| Compound | Functional | Remark | ETS − EIS, with the adsorbed reactant as initial state [eV] | Transition-state energy referenced to the vapour-phase reactant [eV] |
|---|---|---|---|---|
| the reaction Al(N(CH3)2)2(EtCp)* → Al(N(CH3)2)(EtCp)* + N(CH3)2* on Al-terminated RuAl(100) | rev-vdW-DF2 | this method missed its lab check | 0.91 | -2.38 |
| reaction Mo((CH3)3CN)2Cl2* → Mo((CH3)3CN)2Cl* + Cl* on Mo(110) | r2SCAN+rVV10//rev-vdW-DF2 | the same calculation in rev-vdW-DF2 missed its lab check; it probably has a faster way to split; an earlier saddle may be higher | 0.06 | -6.06 |